PBE+D3(BJ) run on Bi2Sb2Se3Te3 (Pm), -1% biaxial strain in the (001) plane finished: longest Bi bond length in the first coordination shell = 3.150 Å, lattice strain Δd/d_0 of the (001) planes = 1.129 %
DFT-PBE run on CuBiTeSe (Pmc21) finished: longest Bi bond length in the first coordination shell = 3.259 Å
DFT-PBEsol run on LiBiV2O7 (lithium bismuth vanadium oxide) (C2), uniaxially strained by +1.6% along [001] finished: longest Bi bond length in the first coordination shell = 2.458 Å, average lateral strain = -0.559 %
DFT-r2SCAN run on intermetallic Ni3In2Bi2 (C2/m), (100)-plane biaxial strain: +1.5% finished: longest Bi bond length in the first coordination shell = 3.001 Å, lattice strain Δd/d_0 of the (100) planes = -1.618 %
DFT-PBE run on intermetallic TaNb3Bi4 (Pmm2) finished: longest Bi bond length in the first coordination shell = 2.898 Å
DFT-PBE run on Ba2ZnAsBi (Ima2), +2.4% uniaxial strain along [100] finished: longest Bi bond length in the first coordination shell = 2.922 Å, average lateral strain = -0.416 %
DFT-r2SCAN run on Sr2ZnBi2 (Ibam), +2.4% uniaxial strain along [001] finished: longest Bi bond length in the first coordination shell = 2.839 Å, average lateral strain = -0.479 %
DFT-PBE run on Ga5P2Bi3 (Imm2), (100)-plane biaxial strain: -4.5% finished: longest Bi bond length in the first coordination shell = 2.716 Å, lattice strain Δd/d_0 of the (100) planes = 3.449 %
DFT-PBE run on CuBiSCl2 (Cmcm), uniaxially strained by -3% along [010] finished: longest Bi bond length in the first coordination shell = 3.204 Å, average lateral strain = 0.763 %
DFT-PBEsol run on Cs3Bi2 (C2/c), +1% uniaxial strain along [100] finished: longest Bi bond length in the first coordination shell = 2.940 Å, average lateral strain = -0.307 %
DFT-PBEsol run on BiPd (Cmc21), +0.8% biaxial strain in the (100) plane finished: longest Bi bond length in the first coordination shell = 3.339 Å, lattice strain Δd/d_0 of the (100) planes = -1.156 %
DFT-PBE run on Bi4PO4Cl (C2/m), (001)-plane biaxial strain: -2% finished: longest Bi bond length in the first coordination shell = 2.429 Å, lattice strain Δd/d_0 of the (001) planes = 1.351 %
DFT-PBE run on Sb4Bi3Br3 (C2/m), at 4 gigapascals finished: longest Bi bond length in the first coordination shell = 3.136 Å, relative change in volume ΔV/V_0 = -14.05 %
PBE+D3(BJ) run on CuBiSe2 (copper bismuth selenide) (Pmmn), (010)-plane biaxial strain: +1.6% finished: longest Bi bond length in the first coordination shell = 3.077 Å
DFT-r2SCAN run on NaBiTi2O6 (C2/m), -2% biaxial strain in the (100) plane finished: longest Bi bond length in the first coordination shell = 2.357 Å, lattice strain Δd/d_0 of the (100) planes = 1.714 %
PBE+D3(BJ) run on BiSb3Te6 (Cm), (100)-plane biaxial strain: +2.4% finished: longest Bi bond length in the first coordination shell = 3.220 Å, lattice strain Δd/d_0 of the (100) planes = -2.599 %
DFT (LDA) run on Ba8NBi4F (C2/m), uniaxially strained by +1% along [001] finished: longest Bi bond length in the first coordination shell = 3.867 Å, average lateral strain = -0.205 %
DFT (LDA) run on orthorhombic BiNiO3, (001)-plane biaxial strain: +1% finished: longest Bi bond length in the first coordination shell = 2.556 Å, lattice strain Δd/d_0 of the (001) planes = -1.226 %
PBE+D3(BJ) run on BiPF10 (P-1), +3% biaxial strain in the (010) plane finished: longest Bi bond length in the first coordination shell = 2.229 Å, lattice strain Δd/d_0 of the (010) planes = -1.807 %
PBE+D3(BJ) run on demicheleite-(Br) (BiSBr) (Pnma), +1.5% biaxial strain in the (100) plane finished: longest Bi bond length in the first coordination shell = 3.055 Å, lattice strain Δd/d_0 of the (100) planes = -1.221 %
PBE+D3(BJ) run on BiNbBr8 (bismuth niobium bromide) (C2/m), (001)-plane biaxial strain: +1.5% finished: longest Bi bond length in the first coordination shell = 2.931 Å, lattice strain Δd/d_0 of the (001) planes = -1.055 %
DFT-PBE run on Bi-IV (Cmce) finished: longest Bi bond length in the first coordination shell = 3.796 Å
DFT-PBEsol run on kyawthuite (BiSbO4) (C2/c), (001)-plane biaxial strain: +1% finished: longest Bi bond length in the first coordination shell = 2.312 Å, lattice strain Δd/d_0 of the (001) planes = -1.091 %